Crystal; Space group; Method; Shortest I nearest-neighbour distance [Å]; Maximum distance from I to its first-shell neighbors [Å]
Ag2BrI; C2/m; GGA-PBE; 2.910; 3.162